Computed values

LiSr2AgSb2 (P-6m2) by AM05 (remark: doubtful: the gap is so narrow that the bands may be inverted) → electron effective mass 0.29 mₑ
TaNi2Ag (P4/mmm) by DFT-HSE06 → formation energy from the elements 0.02 eV per atom
Rb2P3N3 (Fmmm) by DFT-r2SCAN → V/N 25.4 Å³/atom
LaCuO3 (R-3c) by MACE-MPA-0 (machine-learned potential) (remark: without LO-TO splitting) → ω_max(Γ) 498 cm⁻¹
CoPt5Fe2 (I4/mmm) by DFT-PBEsol → transverse wave speed cT in a polycrystalline solid 2.545 km s⁻¹, Debye temperature from elastic constants 352.9 K
LuB2C2 (P4/mbm) by optB88-vdW → mean density of states in a window of roughly ±0.2 eV centred on EF 0.163 states/eV per atom
La2Pd2Sn (Immm) by DFT-PBEsol → mean density of states in a window of roughly ±0.2 eV centred on EF 0.398 states/eV per atom, G_Hill 29.06 GPa, Young's modulus (Voigt–Reuss–Hill average) 78.41 GPa, ħω_p (directional average) 2.610 eV, bulk resistivity × MFP, directional mean 32.96 10⁻¹⁶ Ω m², Poisson's ratio (Hill) 0.349
Ta2RuAl3 (R-3m) by DFT-HSE06 → C33 373.9 GPa, C44 130.0 GPa, Poisson's ratio (Hill) 0.260, longitudinal sound velocity vl (polycrystalline) 5.938 km s⁻¹, transverse wave speed cT in a polycrystalline solid 3.384 km s⁻¹, Debye temperature from elastic constants 451.8 K
Fe3PtNi2 (Cmmm) by DFT-PBEsol → V/N 11.7 Å³/atom
HfZr2B6 (P6/mmm) by DFT-r2SCAN → ρph(300 K) in the ab plane 4.906 micro-ohm cm, c-axis ρe-ph at 300 K 5.914 micro-ohm cm, λ 0.130, 300 K electron mean free path 45.72 nm
KAuCdS2 (P2/c) by DFT-PBEsol → calculated band gap 1.94 eV
Ti4In3 (P6/mmm) by SCAN+rVV10 → mean density of states in a window of roughly ±0.2 eV centred on EF 0.471 states/eV per atom
SrNiSn2Ge (I4mm) by DFT-HSE06 → formation energy from the elements -0.45 eV per atom
Mg4PdAl (I422) by DFT-r2SCAN → formation energy from the elements -0.31 eV per atom
ordered W0.75Mo0.25Se0.5Te1.5 (P3m1) by r²SCAN+rVV10 → V/N 24.3 Å³/atom
Mg6AgGa (I4/mmm) by DFT-HSE06 → mean density of states in a window of roughly ±0.2 eV centred on EF 0.305 states/eV per atom